When Ca3MgPBiI2 in Pm is calculated with r2SCAN, the volume is 32.1 Å³ per atom.